First-principles data

orthorhombic CaTa2O6 (space group Pmc21) | PBEsol | calculated minimum direct band gap: 3.07 eV
tetragonal KLiBaH4 (space group I4mm) | HSE06 | calculated minimum direct band gap: 4.41 eV